Within DFT-HSE06, InGa5NP4As (R3) is found to have a ΔH_f of -0.38 eV per atom.
Ga2NbO10Sr2Ta (#2) was studied in DFT-r2SCAN, where its ΔH_f equals -2.93 eV per atom.
Within DFT-r2SCAN, the Co-Ni-Cu compound CoNiCu (#99) is found to have a ΔH_f of 0.08 eV per atom.
Within SevenNet-l3i5 (machine-learned potential), the Zr-Ni-Li-Ag compound Zr4Ni4LiAg (#83) is found to have a ΔH_f of -0.36 eV per atom.
Within DFT-r2SCAN, Fe3Co3Ni4 (P3m1) is found to have a ΔH_f of 0.01 eV per atom.
the titanium nickel silicide Ti2NiSi2 (#127) was studied in SCAN (remark: doubtful: it includes the strain energy of another functional's geometry), where its ΔH_f equals -0.77 eV per atom.
Within DFT-HSE06, C2GeInTi4 (#187) (remark: doubtful: it includes the strain energy of another functional's geometry) is found to have a ΔH_f of -0.88 eV per atom.
Within vdW-DF3-opt1, the hafnium zirconium selenide Hf3Zr2Se10 (#12) (remark: doubtful: it includes the strain energy of another functional's geometry) is found to have a ΔH_f of -1.36 eV per atom.
Within DFT-PBEsol, the strontium zinc oxide Sr2ZnO3 (#15) is found to have a ΔH_f of -2.37 eV per atom.
Within DFT-r2SCAN, BaSr2Lu4O9 (R32) is found to have a ΔH_f of -3.52 eV per atom.
CrMnCoSi (F-43m) was studied in MACE-MPA-0 (machine-learned potential), where its ΔH_f equals -0.35 eV per atom.
Nb6Mo2CoNi3Cu4 (Fmm2) was studied in DFT-PBEsol, where its ΔH_f equals 0.08 eV per atom.
A sheet of Ti2VSn2S10 (C2/m) (1 layer) was studied in DFT-r2SCAN (remark: doubtful: it includes the strain energy of another functional's geometry), where its ΔH_f equals -0.97 eV per atom.
Ta2NbWC4 (P4mm) was studied in DFT-PBEsol, where its ΔH_f equals -0.46 eV per atom.
the Ta-Pd-Rh-Pt compound Ta6PdRhPt4 (#139) was studied in MS0, where its ΔH_f equals -0.66 eV per atom.
La2CoMnO6 (R-3) was studied in r²SCAN+rVV10 (remark: doubtful: it includes the strain energy of another functional's geometry), where its ΔH_f equals -2.88 eV per atom.